Calculated properties

When the reaction C-H* + RuO4 → C-(RuO4·H)* at a full inhibitor layer of HCOOH (bound by HCOOH + OH* → CHO2* + H2O; 1.4 per nm²) on methyl-terminated amorphous SiO$_{2}$ with residual OH (2.8 Si-CH$_{3}$ and 1.4 OH per nm²), a model of SiOCH (1.45 nm² cell, gas at 10 Pa) is calculated with transition-state theory on rev-vdW-DF2//r2SCAN+rVV10 (remark: not checked against measurements; one patch of a glass that a learned potential made; the slab may have a lower form; with estimated vibrations), the log10 of the net rate per site in s⁻¹, ignoring competing reactions (150 °C) is -10.1, the log10 of the net rate per site in s⁻¹, ignoring competing reactions (250 °C) is -8.1 and the log10 of the net rate per site in s⁻¹, ignoring competing reactions (350 °C) is -6.9.